Calculated properties

Crystal	Space group	Case	Functional	Remark	Result
Co2NiRu	Pmm2, orthorhombic	-	DFT (PBEsol)	-	density of states N(E) averaged over approximately EF ± 0.4 eV 1.254 states/eV per atom; spin polarization ratio near the Fermi energy -10.32 %; largest local magnetic moment (spin contribution) 1.626 Bohr magnetons
Cu2InPt3	C2/m, monoclinic	Pd_Pt defect (next to 6 Cu, 2 In and 4 Pt), 1 in 18	DFT (PBEsol)	-	density of states N(E) averaged over approximately EF ± 0.4 eV 0.410 states/eV per atom
BrS6Sc6Te5	Imm2, orthorhombic	middle pair	r2SCAN+D3(BJ)-ATM	-	density of states N(E) averaged over approximately EF ± 0.4 eV 0.321 states/eV per atom
Mg4MnN8Ta3	R-3m, rhombohedral	P_N defect (next to 3 Mg and 3 Ta), 1 in 16	MS1	-	density of states N(E) averaged over approximately EF ± 0.4 eV 0.252 states/eV per atom; spin polarization ratio near the Fermi energy -26.09 %; net spin magnetisation per cell 2.574 Bohr magnetons; largest local magnetic moment (spin contribution) 1.613 Bohr magnetons
Mn5Si3-type Si3Y5	-	Ag_Y defect (8-fold site), 1 in 30	r2SCAN meta-GGA	-	density of states N(E) averaged over approximately EF ± 0.4 eV 0.550 states/eV per atom
Ag4Al7Ca3	P-1, triclinic	neutral V_Ca defect (17-fold site), 28-atom cell	HSE06 hybrid DFT	-	density of states N(E) averaged over approximately EF ± 0.4 eV 0.301 states/eV per atom
Al4Fe15Ga	P4/mmm, tetragonal	Os_Fe defect (site 3 of 6), 3.33% Os	r2SCAN meta-GGA	-	density of states N(E) averaged over approximately EF ± 0.4 eV 0.441 states/eV per atom; spin polarization ratio near the Fermi energy -45.84 %; net spin magnetisation per cell 71.61 Bohr magnetons; largest local magnetic moment (spin contribution) 2.745 Bohr magnetons
D019 Fe3Sn	P63/mmc, hexagonal	In_Fe defect, 1 in 18	HISS	doubtful: the cells may be in different spin or electronic states, so their differences needn't come from the stated change	density of states N(E) averaged over approximately EF ± 0.4 eV 0.228 states/eV per atom; spin polarization ratio near the Fermi energy -13.34 %; net spin magnetisation per cell 49.62 Bohr magnetons; largest local magnetic moment (spin contribution) 3.211 Bohr magnetons
Au2KTe2Tl	P-3m1, trigonal	neutral K_i defect, 24-atom cell	AM05	-	density of states N(E) averaged over approximately EF ± 0.4 eV 0.181 states/eV per atom
Bi2CuZr6	P-62m, hexagonal	-	vdW-DF3-opt2	-	density of states N(E) averaged over approximately EF ± 0.4 eV 0.881 states/eV per atom
P2Pd5Sr2	P4/mmm, tetragonal	La_Sr defect (16-fold site), 1 in 8	DFT (PBEsol)	-	density of states N(E) averaged over approximately EF ± 0.4 eV 0.351 states/eV per atom
MnPPd	P4/nmm, tetragonal	-	LAK	-	density of states N(E) averaged over approximately EF ± 0.4 eV 0.413 states/eV per atom; spin polarization ratio near the Fermi energy -15.76 %; largest local magnetic moment (spin contribution) 2.521 Bohr magnetons
MoPd8	I4/mmm, tetragonal	-	revTPSS	-	density of states N(E) averaged over approximately EF ± 0.4 eV 0.959 states/eV per atom
Hf5Ti3Ru2	P1	-	HSE06 hybrid DFT	-	density of states N(E) averaged over approximately EF ± 0.4 eV 0.792 states/eV per atom
Fe2Hf2Zn	P4/mbm, tetragonal	neutral V_Hf defect, 30-atom cell	N12	-	density of states N(E) averaged over approximately EF ± 0.4 eV 1.080 states/eV per atom; spin polarization ratio near the Fermi energy -17.12 %; largest local magnetic moment (spin contribution) 2.661 Bohr magnetons
AsBaSc	P4/nmm, tetragonal	-	r2SCAN meta-GGA	-	density of states N(E) averaged over approximately EF ± 0.4 eV 0.889 states/eV per atom
Ca5Sn3H	Fmmm	neutral H vacancy, 36-atom cell	HISS	-	density of states N(E) averaged over approximately EF ± 0.4 eV 0.372 states/eV per atom
AgCu2Pd6V3	Cmmm, orthorhombic	-	DFT-LDA	-	density of states N(E) averaged over approximately EF ± 0.4 eV 0.877 states/eV per atom
Ge3Mo2Si5V2	Amm2, orthorhombic	W_V defect (next to 3 Ge and 7 Si), 1 in 6	DFT-LDA	-	density of states N(E) averaged over approximately EF ± 0.4 eV 0.335 states/eV per atom
AgBiTe2	R-3m, rhombohedral	I_Te defect, 1 in 14	N12	doubtful	density of states N(E) averaged over approximately EF ± 0.4 eV 0.237 states/eV per atom
Al12Mn	Im-3, cubic	Tl_Al defect, 4.17% Tl	HSE06 hybrid DFT	-	density of states N(E) averaged over approximately EF ± 0.4 eV 0.241 states/eV per atom
Ga3Nb3Sb3Ti7	P-62m, hexagonal	-	HSE06 hybrid DFT	-	density of states N(E) averaged over approximately EF ± 0.4 eV 0.585 states/eV per atom
C7Hf4Zr3	Cm, monoclinic	-	HISS	-	density of states N(E) averaged over approximately EF ± 0.4 eV 0.092 states/eV per atom
Ta3B2	P4/mbm	Ga substituting for B, 25% Ga	HSE06 hybrid DFT	doubtful: the average over energy may be far from the value at the Fermi level itself, and can even change the other way	density of states N(E) averaged over approximately EF ± 0.4 eV 0.263 states/eV per atom
Hf4Rh3Zn	I4/mmm, tetragonal	-	r2SCAN meta-GGA	-	density of states N(E) averaged over approximately EF ± 0.4 eV 0.630 states/eV per atom
BaS8Ti4	R-3m, rhombohedral	Se_S defect (site 1 of 2), 12.5% Se	DFT-LDA	-	density of states N(E) averaged over approximately EF ± 0.4 eV 0.550 states/eV per atom
CaMg2Zn9	C2/m, monoclinic	Al_Zn defect (site 2 of 3), 1 in 27	DFT-LDA	-	density of states N(E) averaged over approximately EF ± 0.4 eV 0.280 states/eV per atom
Li2BaMg2Si2	R-3m	Au substituting for Li, 1 in 14	DFT (PBEsol)	-	density of states N(E) averaged over approximately EF ± 0.4 eV 0.203 states/eV per atom
AlTaW6	P4/mmm, tetragonal	neutral V_W defect (site 1 of 3), 32-atom cell	DFT (PBEsol)	-	density of states N(E) averaged over approximately EF ± 0.4 eV 0.710 states/eV per atom
Rh5TiZn2	I4/mmm, tetragonal	neutral Ti_Zn defect, 32-atom cell	DFT (PBEsol)	-	density of states N(E) averaged over approximately EF ± 0.4 eV 0.654 states/eV per atom
TiMnGa4	P4/mmm	Hf substituting for Ti, 1 in 4	HSE06 hybrid DFT	-	density of states N(E) averaged over approximately EF ± 0.4 eV 0.216 states/eV per atom
CLaRu2Zn2	P4/mmm, tetragonal	-	MS-PBEl	-	density of states N(E) averaged over approximately EF ± 0.4 eV 0.463 states/eV per atom